| formula | case | functional | remark | IR band intensity per simulation cell (electric field along the surface normal) [km/mol] |
|---|---|---|---|---|
| α-cristobalite SiO2(101) surface with 4.9 single silanol groups per nm² | band of the Si-O stretch of OH bonded to Hf and Si (one mode per cell) at the reacting site after the step O-SiMe3* + HfCl4 → O-HfCl3* + SiMe3Cl (earlier: SiMe3(NMe2) binds at O-H and loses NMe2 as HNMe2), 1.6 nm² cell | rev-vdW-DF2 | not checked against measurements; the product may have lower forms; less sure, as it couples to atoms that were held | 31 |